* gaseous NbCl5: PBE0-D3(BJ) shortest center-to-ligand Nb-Cl bond length 2.262 angstrom, longest Nb–Cl coordination bond length at the Nb centre 2.313 angstrom, intrinsic atomic orbital (IAO) charge on the central Nb 1.28 e, q_Bader of the central Nb 2.43 e
* gaseous NbCl5(CO), name: carbonylpentachloroniobium: ωB97X-D3(BJ) smallest niobium–chlorine internuclear separation (central atom to ligand) 2.235 angstrom, maximum centre-to-ligand Nb–Cl distance 2.311 angstrom, distance between Nb and C 2.414 angstrom, minimum bond angle θ(C–Nb–Cl) 80 °, maximum bond angle θ(C-Nb-Cl) 180 °, min ∠Cl-Nb-Cl 88 °
* gaseous NbCl4I: PBE0-D3(BJ) shortest Nb–Cl bond distance between the central atom and a ligand 2.264 angstrom, maximum centre–ligand Nb–Cl bond distance 2.312 angstrom, distance from the central Nb to the ligand I atom 2.635 angstrom, IAO charge on the central Nb 1.17 e, net Bader charge on the Nb center 2.30 e
* gaseous NbCl5(AsH3), name: (arsine)pentachloroniobium: ωB97X-D3(BJ) smallest niobium–chlorine internuclear separation (central atom to ligand) 2.257 angstrom, maximum centre-to-ligand Nb–Cl distance 2.326 angstrom, distance between Nb and As 2.731 angstrom, minimum bond angle θ(As–Nb–Cl) 78 °, maximum bond angle θ(As-Nb-Cl) 177 °, min ∠Cl-Nb-Cl 88 °
* gaseous NbCl5(NHMe2): PBE0-D3(BJ) shortest Nb–Cl bond distance between the central atom and a ligand 2.266 angstrom, maximum centre–ligand Nb–Cl bond distance 2.339 angstrom, distance from the central Nb to the ligand N atom 2.399 angstrom, IAO charge on the central Nb 1.31 e, net Bader charge on the Nb center 2.50 e
* gaseous NbCl4(NCO)⁻, doublet, anion of: tetrachloro(isocyanato)niobium: ωB97X-D3(BJ) smallest niobium–chlorine internuclear separation (central atom to ligand) 2.321 angstrom, maximum centre-to-ligand Nb–Cl distance 2.402 angstrom, distance between Nb and N 2.001 angstrom, min ∠Cl-Nb-Cl 91 °, θ_max(Cl–Nb–Cl) 176 °, minimum bond angle θ(Cl–Nb–N) 88 °
* gaseous NbCl4(SMe)⁻, doublet, anion of: tetrachloro(methanethiolato)niobium: ωB97X-D3(BJ) smallest niobium–chlorine internuclear separation (central atom to ligand) 2.333 angstrom, maximum centre-to-ligand Nb–Cl distance 2.415 angstrom, distance between Nb and S 2.322 angstrom, min ∠Cl-Nb-Cl 90 °, θ_max(Cl–Nb–Cl) 180 °, minimum bond angle θ(Cl–Nb–S) 86 °